First-principles data

Q: What does LDA give for C6I2N4Te2 (P21/c) (at 6 GPa)?
A: The near-Fermi-level density of states (DOS, window half-width ≈ 0.4 eV) is 0.189 states/eV per atom.

Task: estimate the r2SCAN result for Ni6CuAgGa4 (I4/mmm) (+1% biaxial strain in the (100) plane).
Answer: near-Fermi-level density of states (DOS, window half-width ≈ 0.4 eV) 0.482 states/eV per atom, E_strained − E_unstrained 2.045 meV atom⁻¹ and average in-plane stress (σ_xx + σ_yy)/2 (tensile > 0) 2.615 GPa

Q: What does PBEsol give for Hf3Zr2VN6 (P3m1)?
A: The near-Fermi-level density of states (DOS, window half-width ≈ 0.4 eV) is 0.406 states/eV per atom, the G_H is 146.8 GPa, the Hill-averaged Young's modulus is 373.8 GPa, the C11 is 503.5 GPa, the C12 is 158.2 GPa and the C13 is 148.1 GPa.

Q: What does SOGGA give for Ti3Re8Al (P3m1) (-3% biaxial strain in the (0001) plane) (remark: doubtful: the average over energy may be far from the value at the Fermi level itself, and can even change the other way)?
A: The near-Fermi-level density of states (DOS, window half-width ≈ 0.4 eV) is 0.785 states/eV per atom.

Task: estimate the PBEsol result for Hf4NiPd7Zn4 (P-43m).
Answer: near-Fermi-level density of states (DOS, window half-width ≈ 0.4 eV) 0.565 states/eV per atom

Task: estimate the vdW-DF2 result for Hf2ZrNbS8 (P3m1) (+1.6% uniaxial strain along [1-100], other dimensions held).
Answer: near-Fermi-level density of states (DOS, window half-width ≈ 0.4 eV) 0.239 states/eV per atom

Q: What does SOGGA11 give for NbSn2 (Fddd) (+1.6% biaxial strain in the (001) plane, other dimensions held)?
A: The near-Fermi-level density of states (DOS, window half-width ≈ 0.4 eV) is 0.549 states/eV per atom.

Q: What does PBEsol give for Sc4H11F (Cm)?
A: The near-Fermi-level density of states (DOS, window half-width ≈ 0.4 eV) is 0.050 states/eV per atom, the G_H is 59.37 GPa, the Hill-averaged Young's modulus is 149.5 GPa, the ν (Hill average) is 0.259, the polycrystalline longitudinal sound velocity is 7.939 km s⁻¹ and the aggregate shear-wave velocity V_S is 4.527 km s⁻¹.

Q: What does r2SCAN give for Zr2Ti5C3N4 (R3m) (+1.2% biaxial strain in the (0001) plane)?
A: The near-Fermi-level density of states (DOS, window half-width ≈ 0.4 eV) is 0.314 states/eV per atom, the E_strained − E_unstrained is 4.900 meV atom⁻¹ and the average in-plane stress (σ_xx + σ_yy)/2 (tensile > 0) is 6.314 GPa.

Q: What does LAK give for TaB12 (Fm-3m)?
A: The near-Fermi-level density of states (DOS, window half-width ≈ 0.4 eV) is 0.118 states/eV per atom.

Q: What does rMS-RPBEl give for TiTa2Mo (P42/mmc)?
A: The near-Fermi-level density of states (DOS, window half-width ≈ 0.4 eV) is 1.314 states/eV per atom.

Task: estimate the PBEsol result for Nb3Si4C7 (R3m).
Answer: near-Fermi-level density of states (DOS, window half-width ≈ 0.4 eV) 0.369 states/eV per atom

Task: estimate the PBEsol result for CaNi5Se6 (C2/m).
Answer: near-Fermi-level density of states (DOS, window half-width ≈ 0.4 eV) 0.509 states/eV per atom

Task: estimate the r2SCAN result for VPt2Al4 (R-3m) (remark: not the ground state).
Answer: near-Fermi-level density of states (DOS, window half-width ≈ 0.4 eV) 0.393 states/eV per atom and largest single-site spin moment (m_max) 2.320 μB

Task: estimate the r2SCAN result for Mn2Pd4SiGe (Amm2) (spins alternating (100) planes).
Answer: near-Fermi-level density of states (DOS, window half-width ≈ 0.4 eV) 0.325 states/eV per atom and largest single-site spin moment (m_max) 4.094 μB

Q: What does AM05 give for Y3NiLiCuAl3 (P-62c)?
A: The near-Fermi-level density of states (DOS, window half-width ≈ 0.4 eV) is 0.793 states/eV per atom.

Q: What does r2SCAN give for La2AgPtGa4Al8 (I4/mmm)?
A: The near-Fermi-level density of states (DOS, window half-width ≈ 0.4 eV) is 0.227 states/eV per atom.

Task: estimate the r2SCAN result for Zr2Ti2Ru3N7 (R3m) (-1.5% biaxial strain in the (0001) plane, other dimensions held).
Answer: near-Fermi-level density of states (DOS, window half-width ≈ 0.4 eV) 0.317 states/eV per atom and average in-plane stress (σ_xx + σ_yy)/2 (tensile > 0) -11.42 GPa

Q: What does SG4 give for Ta2SnS6 (C2/m)?
A: The near-Fermi-level density of states (DOS, window half-width ≈ 0.4 eV) is 0.161 states/eV per atom.

Q: What does OFR2 give for NbMo3Se7Te (P3m1)?
A: The near-Fermi-level density of states (DOS, window half-width ≈ 0.4 eV) is 0.291 states/eV per atom.

Q: What does BEEF-vdW give for NbMoSe4 (R3m) (at 8 GPa)?
A: The near-Fermi-level density of states (DOS, window half-width ≈ 0.4 eV) is 0.370 states/eV per atom.

Task: estimate the r2SCAN result for Zr3TaNb8 (R3m) (+0.5% biaxial strain in the (10-10) plane).
Answer: near-Fermi-level density of states (DOS, window half-width ≈ 0.4 eV) 1.466 states/eV per atom, E_strained − E_unstrained 0.431 meV atom⁻¹ and average in-plane stress (σ_xx + σ_yy)/2 (tensile > 0) 0.697 GPa

Q: What does HSE06 give for LuCu6S8 (Fm-3m)?
A: The near-Fermi-level density of states (DOS, window half-width ≈ 0.4 eV) is 0.288 states/eV per atom.

Task: estimate the r2SCAN result for Sn13C (I-4m2).
Answer: near-Fermi-level density of states (DOS, window half-width ≈ 0.4 eV) 0.182 states/eV per atom